* SrLaZn4 (space group P6/mmm, #191): r2SCAN field gradient Vzz (Sr) -4.52 ×10²¹ V/m², field gradient's asymmetry (Sr) 0.00, quadrupole coupling size (Sr) 33.3 MHz, highest NQR line (Sr) 5.55 MHz, field gradient Vzz (La) 5.32 ×10²¹ V/m², field gradient's asymmetry (La) 0.00
* AgAu5Ge (space group P4/mmm): r2SCAN colour CIELAB (L*) 87, colour CIELAB (a*) 2, colour CIELAB (b*) 11, colour CIELAB (C*) 11
* AgNb13O33 (space group C2): r2SCAN r2SCAN gap without the coupling 2.04 eV
* Li3Pt2P (space group I4_1/amd, #141): r2SCAN field gradient Vzz (P) 2.06 ×10²¹ V/m², field gradient's asymmetry (P) 0.00
* ScPdCu (space group I4mm, #107): r2SCAN reflectance (450 nm) 40 %, reflectance (550 nm) 36 %, reflectance (633 nm) 31 %, reflectance (650 nm) 31 %
* CaMgAuGa (space group Amm2, #38): r2SCAN interband ε2 (0.5 eV) 67, interband ε2 (0.75 eV) 51, interband ε2 (1 eV) 35, interband ε2 (1.25 eV) 23, interband ε2 (1.5 eV) 17, interband ε2 (2 eV) 17
* Ta4CoGe (space group P4/mcc, #124): r2SCAN volume 16 Å³/atom
* TaNiAs2 (space group Pnma, #62): r2SCAN interband ε2 (3 eV) 14, interband ε2 (5 eV) 14